r2SCAN+rVV10 gives the surface obtained from bare rutile TiO₂(110) by removing 5.2 O per nm² and incorporating 2 Cl for every O lost (A = 1.15 nm² per surface cell) (remark: a rebuilt layer, which a real surface needn't reach; from a provisional projection; sensitive to the slab's thickness) a mean Cl-Ti ICOHP for added Cl bonded to 2 Ti of -2.76 eV and a mean ICOBI per Cl–Ti bond, added Cl with 2 Ti neighbours of 0.49.